First-principles data

| Formula | Symmetry | Case | Functional | Remark | Result |
|---|---|---|---|---|---|
| MgYIr4 | F-43m | Y_{Ir}⁰ center, supercell size: 24 atoms | hybrid DFT (HSE06) | - | density of states within about 0.4 eV of the Fermi level 0.515 states/eV per atom |
| MnPt2Zn8 | Immm | - | SOGGA | not the ground state | density of states within about 0.4 eV of the Fermi level 0.388 states/eV per atom; spin polarisation near the Fermi level -20.54 %; largest spin moment on one atom 3.157 μB |
| FeAl6 | Cmcm | - | vdW-DF-C09 | - | density of states within about 0.4 eV of the Fermi level 0.335 states/eV per atom |
| MnPt5 | C2/m | - | DFT-PBEsol | - | density of states within about 0.4 eV of the Fermi level 1.068 states/eV per atom; largest spin moment on one atom 3.681 μB |
| Sc6Te3SeS2 | C2/m | - | DFT-PBEsol | - | density of states within about 0.4 eV of the Fermi level 0.472 states/eV per atom |
| W4PtCuAl10 | I4/mmm | - | r²SCAN+SOC | - | density of states within about 0.4 eV of the Fermi level 0.290 states/eV per atom |
| W3Ni2N | P4_132 | V_{Ni}⁰ center, supercell size: 24 atoms | DFT-PBEsol | - | density of states within about 0.4 eV of the Fermi level 0.591 states/eV per atom |
| famatinite-type Cu3AsSe4 | - | Ru_{Cu} center (site 2 of 2), 1-in-12 replacement | BLYP | - | density of states within about 0.4 eV of the Fermi level 0.417 states/eV per atom |
| TiPdGe | P31m | Pt substituting for Ti, 1 in 9 | DFT-PBEsol | - | density of states within about 0.4 eV of the Fermi level 0.698 states/eV per atom |
| ScPd14Zn | P4/mmm | Au_{Pd} center (site 2 of 5), Au doping level: 3.57% | WC | - | density of states within about 0.4 eV of the Fermi level 1.063 states/eV per atom |
| ordered In0.8Ga0.2Te0.6Se0.4 | C2/m | Ga_{Se}⁰ center, supercell size: 30 atoms | DFT-PBEsol | - | density of states within about 0.4 eV of the Fermi level 0.355 states/eV per atom |
| Ta5MoIr6 | Cm | pair in the middle configuration | DFT-PBEsol | - | density of states within about 0.4 eV of the Fermi level 0.724 states/eV per atom |
| YbBi2O4Br | P4/mmm | V_{O}⁰ center, supercell size: 32 atoms | DFT (r2SCAN) | - | density of states within about 0.4 eV of the Fermi level 0.356 states/eV per atom |
| Hf4TiMoSi4 | P4/m | - | mBEEF | - | density of states within about 0.4 eV of the Fermi level 0.497 states/eV per atom; energy of mixing from Hf5MoSi4 and Ti5MoSi4 in the P4/m structure -16.87 meV/atom |
| ScHfIrCu | F-43m | - | hybrid DFT (HSE06) | - | density of states within about 0.4 eV of the Fermi level 0.499 states/eV per atom |
| cubic quadruple perovskite Mn7CdO12 | - | V_{Mn}⁰ center (4-fold site), supercell size: 40 atoms | hybrid DFT (HSE06) | - | density of states within about 0.4 eV of the Fermi level 0.105 states/eV per atom; spin polarisation near the Fermi level 100 %; net spin moment of the cell 47 μB; largest spin moment on one atom 3.627 μB |